Simulation summary

amorphous Al2O3 on the (11-20) surface of ZnO, model's 55 O atoms bonded to three Al in the amorphous Al2O3 in a stack by PBEsol on HSE06 geometries (remark: atoms' shifts narrowly missed their lab check; one small model of the interface; includes this model's interface dipole) → average O 1s binding-energy shift in the initial-state approximation, referenced to the mean of the oxygen atoms inside the ZnO -0.77 eV, minimum O 1s binding-energy shift in the initial-state approximation, referenced to the mean line inside the ZnO -1.46 eV, maximum O 1s BE shift in the initial-state approximation, referenced to the mean BE inside the ZnO 0.15 eV